At the ωB97X-D3(BJ) level, gaseous Te(OH)(OtBu)⁺ (doublet, cation of: (tert-butoxo)(hydroxo)tellurium) shows a shortest centre–ligand Te–O bond distance of 1.865 Å, a longest Te–O distance from the central atom to a ligand of 1.878 Å and an angle O-Te-O of 94 °.